According to r2SCAN with HSE06 band edges, an ErBi contact to diamond(110) (remark: this method failed its lab check; 4f levels left out) has an n-SBH of 4.13 eV and a p-SBH of 1.16 eV.